Within GGA-PBEsol, ordered Hg0.5Zn0.5S (space group Cm, No. 8) is found to have a ΔHf of -0.5 eV atom⁻¹. Within MS0, SrY3Pd4 (space group Cm) is found to have a density of states N(E) averaged over approximately EF ± 0.4 eV of 0.602 states/eV per atom. The (11-20) surface of Cs5AuAs2 (space group R-3m) (6.1 Å film) was studied in r²SCAN, where its ionisation energy equals 1.3 eV. The (11-20) surface of In4N3As (space group P3m1) (5.5 Å film) was studied in HISS, where its theoretical electronic band gap equals 1.1 eV.